DFT results

compound  symmetry  method  remark  top optical phonon [cm⁻¹]
AuBi3Cu2Mg6  Immm  PET-MAD-S 1.6 (machine-learned potential)  without LO-TO splitting  267